First-principles data

the aqueous half-reaction [Cu(C2O4)(H2O)4] + e⁻ ⇌ [Cu(C2O4)(H2O)]⁻ + 3 H2O (ligand, in any protonation state: oxalate) was studied in r2SCAN-D4/SMD//B3LYP-D4 with no outer waters and a literature proton hydration energy (remark: the same calculation in ωB97M-V/SMD missed its lab check; the method's mean absolute error on like measurements is 0.26 V), where its standard reduction potential vs SHE equals -0.22 V. Within RPBE on rev-vdW-DF2 geometries, one Mn atom on free-standing monolayer 1H-TaS2 with one Ta vacancy (remark: the same calculation in r2SCAN+rVV10 missed its lab check) is found to have a binding energy (at its deepest site, against the free atom, positive if bound) of 7.26 eV and an energy relative to an adatom on the pristine sheet (at its deepest site) of -4.27 eV. gaseous HCHO (name: formaldehyde) was studied in ωB97X-D3(BJ), where its Hirshfeld charge on the C atom equals 0.12 e, its Hirshfeld charge on the O atom equals -0.23 e and its Hirshfeld charge on each H atom equals 0.06 e. Within r2SCAN-D4//ωB97X-D3(BJ), gaseous ReO⁻ (quintet, anion of: rhenium monoxide) (remark: the triplet is spin-contaminated, so the true gap may differ much) is found to have an electronic energy of the triplet relative to the quintet of 0.26 eV. Within HSE06 on r2SCAN geometries, a Zn atom (bonded to 4 O; 3.88 Å from the defect) at an O vacancy (charge 0; the missing O was bonded to 3 In and 1 Ga; nearest metals Ga at 1.6 Å, In at 1.9 Å, In at 2.4 Å, In at 2.4 Å and Ga at 3.5 Å) in amorphous In-Ga-Zn-O (In:Ga:Zn = 2:1:2) (remark: such values missed their lab check; a learned potential made the glass) is found to have a quadrupole coupling C_Q of ⁶⁷Zn of 18.6 MHz. the ligand redistribution WBr5(g) + Si2H6(g) → WHBr4(g) + SiH3SiH2Br(g) was studied in PW6B95-D3(BJ)//ωB97X-D3(BJ) (remark: not checked against measurements; strong spin-orbit coupling is left out), where its reaction enthalpy at 298 K equals -2.0 kJ/mol. Within HSE, C at an interstitial site (C$_\text{i}$) in cristobalite-like GeSe$_2$ (I$\bar{4}$2d, no. 122) (remark: a lower state may be missing; a charge may not be stable; the host's gap may be too narrow; this method missed its lab check) is found to have a transition level above valence band (0/-1) of 1.98 eV, a transition level below conduction band (0/-1) of 0.51 eV, a transition level above valence band (-1/-2) of 2.20 eV and a transition level below conduction band (-1/-2) of 0.28 eV. Within RPBE at r2SCAN's lattice, a Ti–P defect pair (Ti$_\text{Si}$–P$_\text{Si}$) in β-Si$_3$N$_4$ (charge +1, C1 symmetry, atom: the defect's P, with 4 N as neighbours) is found to have a single-atom (Einstein) wavenumber (stiffest axis, with all other atoms held) of 662 cm-1. A Cu-for-In substitution (Cu$_\text{In}$) in InP (charge state -2) was studied in GGA-PBEsol, where its distance from Cu to P (the 4 nearest P) equals 2.30 Å and its stretching force constant between Cu and P (the 4 nearest P) equals 3.6 eV/Å². Within HISS + transition-state theory with r2SCAN prefactors, interstitial H in amorphous In-Ga-Zn oxide (In:Ga:Zn = 5:1:6) (162-atom sample no. 1) (remark: a learned potential made the glass; the activation energy is too high, to judge by measurements; the highest saddle's energy is only estimated) is found to have an activation energy of the defect's diffusivity (charge +1, 100 to 400 °C) of 1.08 eV and a log10 of the diffusivity's Arrhenius prefactor in cm²/s (charge +1, 100 to 400 °C) of -1.4. Within ωB97M-V/SMD//B3LYP-D4 with no outer waters and a literature proton hydration energy, the aqueous equilibrium [NbO(OH)4(H2O)]⁻ ⇌ [NbO2(OH)3]²⁻ + H2O + H⁺ (remark: this method missed its lab check; the method's mean absolute error on like measurements is 4.1 log units) is found to have a pKa at 25 °C of 14.5 and a standard Gibbs energy of reaction at 25 °C of 82.8 kJ/mol. The ligand transfer F* + HCl → Cl* + HF, which hands Cl to a top Zn atom (originally bonded to 4 F and 1 O) on fluorinated wurtzite ZnO(10-10), with 11.9 F per nm² (1.34 nm² cell) was studied in r2SCAN+rVV10 (remark: the surface is metastable, as it has a lower form), where its Cl-Zn distance at the transition state (a bond that the reaction forms) equals 2.61 Å, its H-F distance at the transition state (a bond that the reaction forms) equals 1.32 Å, its H-Cl distance at the transition state (a bond that the reaction breaks) equals 1.42 Å, its F-Zn distance at the transition state (a bond that the reaction breaks, shorter of two) equals 2.01 Å, its F-Zn distance at the transition state (a bond that the reaction breaks, longer of two) equals 2.17 Å and its lower bound on the transition state's imaginary frequency equals 145 cm-1.